First-principles data

r2SCAN predicts that fluorine incorporated on the oxygen sublattice next to aluminum incorporated on the scandium sublattice (F<sub>O</sub>–Al<sub>Sc</sub>) in cubic Sc<sub>2</sub>O<sub>3</sub> (charge 0, C1 symmetry, atom: the defect's F, with 1 Al, 3 Sc and 2 O as neighbours) has an on-site force constant along the stiffest axis (all other atoms fixed) of 10.6 eV/Å², an on-site IFC (intermediate axis, other atoms fixed) of 5.98 eV/Å² and an on-site force constant along the softest direction (all other atoms fixed) of 4.21 eV/Å².
r2SCAN gives silicon incorporated on the gallium sublattice next to aluminum incorporated on the gallium sublattice (Si<sub>Ga</sub>–Al<sub>Ga</sub>) in beta-Ga<sub>2</sub>O<sub>3</sub> (charge +1, at a 6-fold site of Ga and a 4-fold site of Ga, Cs symmetry, atom: the defect's Si, with 4 O as neighbours) an on-site force constant along the stiffest axis (all other atoms fixed) of 43.3 eV/Å², an on-site IFC (intermediate axis, other atoms fixed) of 41.9 eV/Å² and an on-site force constant along the softest direction (all other atoms fixed) of 37.2 eV/Å².